{"compound": "Ca3Al2Si2", "space_group": "Immm", "system": "r2SCAN structure, axes a < b < c", "method": "LAK", "product of bulk resistivity and electron mean free path for current along a, with constant mean free path [×10⁻¹⁶ Ω m²]": 23.1, "resistivity–mean free path product for transport along b, constant-λ approximation [×10⁻¹⁶ Ω m²]": 30.4, "product of bulk resistivity and electron mean free path for current along c, with constant mean free path [×10⁻¹⁶ Ω m²]": 309, "ρ×λ figure of merit (constant mean free path, from the isotropic average of the conductivity tensor) [×10⁻¹⁶ Ω m²]": 37.8}
{"compound": "dissociation of adsorbed CH3C(CH2)CCH into adsorbed CH2C(CH2)CCH and adsorbed H on the Ru/Si-terminated (110) surface of CsCl-type RuSi", "method": "harmonic transition-state theory on rev-vdW-DF2", "remark": "this method missed its lab check on barriers", "200 °C forward rate constant, log10(k/s⁻¹)": 1.1, "300 °C forward rate constant, log10(k/s⁻¹)": 3.2, "400 °C forward rate constant, log10(k/s⁻¹)": 4.7, "log₁₀(k_−1/s⁻¹), reverse step, per site with θ = 1 for each reacting adsorbate, T = 300 °C": 8.8, "log10 of the reaction probability per gas-surface collision at 300 °C": 0.0}
{"compound": "clean (111) surface of copper", "system": "surface Cu atom (bonded to H and 9 Cu; level with the adsorbate-free surface's top heavy atom; one of 2 alike) beside the adsorbed product of the step SiH4 → SiH3* + H*, adsorbed at a surface density of 1.14 × 10¹⁴ per cm²", "method": "PBEsol ΔSCF on r2SCAN+rVV10 geometries", "remark": "its lab check passed, but had no case like this; the product may have lower forms", "binding energy of the Cu 2p3/2 photoemission line (zero at the Fermi level, calibrated using one measured line) [eV]": 932.74, "Cu 2p3/2 chemical shift referenced to the substrate's own Cu 2p3/2 line [eV]": -0.07}
{"compound": "otherwise H-covered Si(001) with a (2×1) reconstruction", "system": "reaction PH2C(CH3)3(g) → PHC(CH3)3* + H* (dissociative adsorption) at neighbouring atoms of two dimers in one row (bare Si and bare Si), 2.36 nm² supercell", "method": "r2SCAN+rVV10", "remark": "not checked against measurements", "binding energy before reaction (negative if bound) [eV]": -1.53, "ΔE_rxn from the separated reactants to the product [eV]": -2.69}
{"compound": "amorphous Ga2O3", "method": "TASK", "remark": "a learned potential made the glass; not checked against measurements", "mean me* [m_e]": 0.334}
{"compound": "polar orthorhombic (Pca21) ZrO2 with Al on 12.5% of the cation sites and compensating vacancies on 3.12% of the O sites, with the dopants filling adjacent cation planes in turn, normal to the polar phase's b axis", "system": "zero stress, Zr28Al4O62 supercell, single domain, axis 1 ∥ long axis, axis 3 ∥ P (fluorite reference)", "method": "DFT-PBEsol", "remark": "not checked against measurements; the polar phase is strongly distorted", "stiffness matrix element C11 [GPa]": 285, "stiffness matrix element C22 [GPa]": 378, "stiffness matrix element C33 [GPa]": 384, "stiffness matrix element C23 [GPa]": 127, "stiffness matrix element C13 [GPa]": 99, "stiffness matrix element C12 [GPa]": 112}
{"compound": "amorphous HfO2 with 6.7 OH per nm²", "system": "benzotriazole adsorbed, 1.19 nm² cell", "method": "rev-vdW-DF2//r2SCAN+rVV10", "remark": "not checked against measurements; one patch of a glass that a learned potential made", "molecular ΔE_ads (negative for binding) [eV]": -1.40}
{"compound": "rutile MgF2", "space_group": "P42/mnm", "system": "P on Mg's site", "method": "G₀W₀@r2SCAN + r2SCAN relaxation energies", "remark": "the host's gap may be too narrow; not converged with the cell's size; not checked against measurements", "(1+/0) thermodynamic transition level above the valence band edge [eV]": 8.21}
{"compound": "gas-phase reaction Al(CH3)3 + Si(OH)2(OSiH3)2 → Al(OSi(OH)(OSiH3)2)(CH3)2 + CH4", "system": "second reactant: a molecular model of a geminal silanol; surface modeled: silica", "method": "transition-state theory with Eckart tunneling on ωB97M-V//ωB97X-D3(BJ)", "remark": "not checked against measurements; overstated, as the saddle lies below the reactants", "log10 of the bimolecular rate constant in cm³/(molecule·s) at 100 °C (high-pressure limit)": -12.1, "log10 of the bimolecular rate constant in cm³/(molecule·s) at 200 °C (high-pressure limit)": -12.8, "log10 of the bimolecular rate constant in cm³/(molecule·s) at 300 °C (high-pressure limit)": -13.2, "log10 of the bimolecular rate constant in cm³/(molecule·s) at 400 °C (high-pressure limit)": -13.5}
{"compound": "OH-terminated SiO2(101) (α-cristobalite, single silanols, 4.9 OH nm⁻²)", "system": "etch step (*O)3Si(CH3) + HCl(g) → (*O)2SiCl(CH3) + *OH (HCl breaking the Si-O back bond), cell area 1.63 nm²", "method": "HSE06-D3(BJ)//r2SCAN+rVV10 with a ωB97M-V cluster correction", "remark": "r2SCAN+rVV10 missed its lab check on barriers", "E_act (adsorbed reactants → TS) [eV]": 1.80, "barrier height relative to the separated reactants [eV]": 1.35, "backward barrier [eV]": 1.16}
{"compound": "reduced-density amorphous InGaZnO4 (ρ = 5.53 g cm⁻³)", "system": "O atom (neighbours Ga at 1.89 Å (which has 4 O), Ga at 1.91 Å (3 O), In at 2.12 Å (5 O); 3.04 Å from the defect) at an O vacancy (charge +1; the missing O was bonded to 1 Ga and 2 Zn; nearest metals Ga at 1.6 Å, Zn at 1.9 Å, Ga at 3.0 Å, Zn at 3.2 Å and Ga at 3.7 Å)", "method": "HSE06 on r2SCAN geometries", "remark": "not checked against measurements; a learned potential made the glass; this form is never the stable one in HSE06", "Fermi contact coupling A_iso of ¹⁷O [MHz]": -41.3, "smallest-magnitude ¹⁷O A-tensor principal component [MHz]": -31.5, "principal value of A(¹⁷O) with the second-largest magnitude [MHz]": -31.8, "largest-magnitude ¹⁷O A-tensor principal component [MHz]": -60.5}
{"compound": "Si–O bond scission in Si(OH)3-OSiH3, a molecular model of SiO2, via acidic hydrolysis with H3O⁺ in water", "system": "no further explicit waters, etchant at 1 mol/L, associative path", "method": "ωB97M-V/SMD//B3LYP-D4", "remark": "this method missed its lab check; with so few waters the separated reactants lie too high, so the etchant seems too reactive", "gas-phase ΔEel part of the activation Gibbs energy at 25 °C [kJ mol⁻¹]": -150.3, "implicit-solvent correction to the activation free energy at 25 °C [kJ mol⁻¹]": 190.0, "zero-point correction to the Gibbs free energy barrier at 25 °C [kJ mol⁻¹]": 1.0, "thermal correction to ΔH‡ at 25 °C (ZPE not included) [kJ mol⁻¹]": 0.0, "−TΔ‡S (25 °C) [kJ mol⁻¹]": 35.5}
{"compound": "wurtzite GaN", "system": "gallium–nitrogen divacancy (v_Ga–v_N), charge -2, atom: Ga with 3 N at 1.96 to 1.99 Å, 1.8 Å from the defect", "method": "PBEsol ΔSCF on r2SCAN geometries", "remark": "such values missed their lab check, which had only other elements", "EB(Ga 2p) − EB(Ga 2p, perfect crystal) [eV]": -0.51}
{"compound": "gas-phase dissociative electron attachment e⁻ + Pd(allyl)(OH) → Pd(OH)⁻ + allyl", "method": "CCSD(T)//ωB97X-D3(BJ)", "remark": "not checked against measurements", "thermochemical threshold Eth(0 K) [eV]": 1.55}
{"compound": "wurtzite Al0.75Sc0.25N with Y on 8.33% of the cation sites", "system": "(0001) film at 0% biaxial strain, one quasi-random Al32Sc12Y4N48 cell, single domain", "method": "DFT-PBEsol", "remark": "not checked against measurements", "piezoelectric modulus e33 [C/m2]": 2.53, "piezoelectric modulus e31 [C/m2]": -0.76, "piezoelectric modulus e15 [C/m2]": -0.31, "effective piezoelectric stress coefficient e31,f of a clamped film [C/m2]": -2.36}
{"compound": "a Si dangling bond (backed by three O) with added H near the interface of SiO2 on Si0.75Ge0.25(110) strained to Si", "system": "4.3 Å into the amorphous SiO2 from interface 2", "method": "DFT-HSE06", "remark": "one site in one model", "total spin magnetisation in charge state 0 [μ_B]": 0.00}
{"compound": "gas-phase dissociative ionization e⁻ + InF3(OMe2) → InF3 + Me2O⁺ + 2 e⁻", "method": "r2SCAN-D4//ωB97X-D3(BJ)", "remark": "not checked against measurements", "thermochemical threshold Eth(0 K) [eV]": 10.65}
{"compound": "reaction of adsorbed HI with adsorbed Cl to give adsorbed HCl and adsorbed I on Mo(110) pre-covered with 8.9 Cl atoms per nm²", "system": "supercell area of 1.12 nm²", "method": "r2SCAN+rVV10//rev-vdW-DF2", "remark": "not checked against measurements; the layer rearranges into a higher form than its reference, and a lower one may exist", "surface reaction energy ΔE, each adsorbate in its own cell [eV]": -0.07}
{"compound": "C2H4 on fluorinated alpha-Al2O3(0001) with 15.3 bridge-bonded F per nm²", "system": "molecular adsorption, coverage 0.73 nm⁻²", "method": "r2SCAN+rVV10", "remark": "not checked against measurements", "energy of adsorption, negative when adsorption is favorable [eV]": -0.18}
{"compound": "the aqueous cleavage of the Si-N bond of Si(NH2)3-NHBH2 (a cluster model of SiBN) by HF", "system": "3 further explicit waters, etchant at 1 mol/L, associative path", "method": "r2SCAN-D4/SMD//B3LYP-D4", "remark": "this method missed its lab check; the change with temperature is unreliable; probably overstates the barrier, as another protonated group would leave first; ωB97M-V's Si-N barriers are far below those from measured etch rates", "log10 of the Eyring rate constant per bond (s⁻¹) at 80 °C and 1 M etchant": -0.1}
{"compound": "hydrogenated amorphous silicon carbon nitride (SiCN:H) with 21 at.% H (model composition Si46N32C26H28)", "system": "reaction Si-C + NH3 → Si-NH2 + H-C of one molecule with one Si-C bond, at one 1.92 Å bond picked for a low transition state, with the attacked Si bonded to 1 H, 1 N and 2 C, and the leaving C to 1 H and 3 Si at angles of 97°, 112° and 133° to the bond", "method": "PBE0-D3(BJ) on r2SCAN+rVV10 geometries", "remark": "the same calculation in r2SCAN+rVV10 missed its lab check on reaction energies; the glass is a bond-switching model; this glass's gap and easiest reactions may be those of defects", "energy of reaction from the separated gas molecule and glass, negative when energetically favored [eV]": -0.60}
{"compound": "the gas-phase reaction BHCl2 → BCl + HCl", "method": "transition-state theory on CCSD(T)//PBE0-D3(BJ) with Lindemann falloff", "remark": "the same calculation in ωB97M-V missed its lab check on main-group rates", "log10 k(T, p) in s⁻¹ for T = 300 °C, p = 100 Pa, bath gas N2": -20.3}
{"compound": "gas-phase dissociative electron attachment e⁻ + Zr(OtBu)4 → Zr(OtBu)3⁻ + OtBu", "method": "PBE0-D3(BJ)//ωB97X-D3(BJ)", "remark": "not checked against measurements", "thermochemical threshold Eth(0 K) [eV]": 4.64}
{"compound": "Hf0.5Zr0.5O2 (polar orthorhombic Pca2₁) doped with Y on 6.25% of the cation sublattice and charge-balanced by vacancies on 1.56% of O sites", "system": "biaxially strained (-3%) (111) film, single Hf15Zr15Y2O63 SQS, coherent polarization reversal by exchange of the polar and nonpolar spacer layers", "method": "HSE06 on r2SCAN+rVV10 geometries", "calculated Eg (at the transition state) [eV]": 5.10}
{"compound": "gas-phase dissociative ionization e⁻ + MoO2Cl(NEt2) → MoOCl(NEt2) + O⁺ + 2 e⁻", "method": "PBE0-D3(BJ)//ωB97X-D3(BJ)", "remark": "not checked against measurements; a ground state's spin is unsure", "thermochemical threshold Eth(0 K) [eV]": 20.17}
{"compound": "rhombohedral NaSn2As2", "space_group": "R-3m", "system": "r2SCAN-optimized geometry", "method": "PBEsol + Boltzmann transport with a constant mean free path", "remark": "not checked against measurements; without dispersion, so weakly bound layers or chains may lie too far apart", "three-axis-averaged transverse orbital Δρ/ρ(0) at Bℓ = 100 T nm (ℓ the mean free path) [%]": 0.91, "three-axis-averaged transverse orbital Δρ/ρ(0) at Bℓ = 1000 T nm (ℓ the mean free path) [%]": 40, "orbital Δρ∥/ρ0 averaged over three axes at Bℓ = 100 T·nm [%]": 0.55, "orbital Δρ∥/ρ0 averaged over three axes at Bℓ = 1000 T·nm [%]": 24}
{"compound": "dangling bond on a Ga atom back-bonded to two Sb and one O, near the interface between Al2O3 and GaSb(001) terminated by Ga", "system": "0.2 Å into the GaSb from interface 1, the upper cation-terminated (001) face of GaSb against Al2O3, total charge 0, reaction: Ga• + H2 → Ga-H + H", "method": "DFT-HSE06", "remark": "one path at one site in one model; the released atom ends up bonded, not free; the products have a lower arrangement; not checked against measurements", "energy of the reaction-path end point relative to the neutral dangling bond and H2 at infinite separation [eV]": 0.71}
{"compound": "the aqueous conversion of [CeF2(H2O)6]⁺ (dodecahedral, doublet) to [CeF2(H2O)4]⁺ (octahedral, doublet)", "system": "balanced by liquid water", "method": "PBE0-D3(BJ)/SMD//B3LYP-D4 with no outer waters", "remark": "not checked against measurements", "standard Gibbs energy change at 25 °C [kJ mol⁻¹]": -10.2}
{"compound": "clean W(110) compared with amorphous SiO2 with an OH density of 4.1 nm⁻²", "system": "initial uptake of HfI4 after the inhibitor acetic acid (100 Pa; a layer with a one-molecule gap in each cell wherever it stays), precursor pressure of 10 Pa", "method": "transition-state theory on rev-vdW-DF2//r2SCAN+rVV10 (no better than guessing on published processes)", "remark": "this method missed its lab check on sticking probabilities; first steps on ideal surfaces, not a film's selectivity; one patch of a glass that a learned potential made; the limits are for a further step that takes 1 s or no time; the reference surface relaxed to a lower form; the slab has a lower form; this approach missed its lab check on selectivity; uptake on SiO2 may be too high; uptake on W(110) is rough", "lower limit of log10 of the uptake-rate ratio W(110)/SiO2 at 150 °C": -32.8, "upper limit of log10(R_W(110)/R_SiO2) for uptake at 150 °C": -21.3}
{"compound": "cubic IrAl", "space_group": "Pm-3m", "system": "Al vacancy at the (110) antiphase boundary, 1/2[1-11] shift, after a sideways translation away from the ideal geometry", "method": "PBEsol on r2SCAN geometries", "remark": "not checked against measurements; the reference site may not be converged", "E_seg at the site nearest the fault plane, negative for binding [eV]": 1.658, "segregation energy at the lowest-energy site near the fault (negative = bound) [eV]": 0.644}
{"compound": "freestanding (111)-oriented Hf0.5Zr0.5O2 thin film 4 cation layers thick, cut from the ferroelectric orthorhombic Pca2_1 phase", "system": "4 H2O adsorbed per side and 1 H⁺ moved to the negative side from the positive side for every 45 Å², alternately stacked Hf and Zr planes, polar direction parallel to c", "method": "r2SCAN+rVV10", "remark": "not checked against measurements; some molecules are loosely bound and turn easily; sensitive to the arrangement of H; the k-mesh can miss a band edge", "χ (bulk CBM, P⁺ surface) [eV]": 1.38, "bulk-referenced electron affinity (negative polarization face) [eV]": 0.77}
{"compound": "GaAs", "space_group": "F-43m", "system": "in shear on (001) along [110], other stresses relaxed", "method": "DFT-PBEsol", "remark": "the same calculation in r2SCAN missed its lab check", "theoretical shear strength at the first true-stress peak [GPa]": 10.3}